First-principles data

At the SevenNet-0 (machine-learned potential) level, NbTiCo4 in No. 216 shows a GH of 54.69 GPa, a Young's modulus (Voigt–Reuss–Hill average) of 150.1 GPa, an elastic stiffness coefficient c11 of 254.0 GPa, an elastic stiffness coefficient c12 of 166.6 GPa, an elastic stiffness coefficient c44 of 63.52 GPa and a VRH Poisson's ratio of 0.372. According to HSE06 hybrid DFT, ordered InP0.5As0.5 in No. 122 (+0.5% strain applied along the [001] axis) has a computed band gap of 0.64 eV.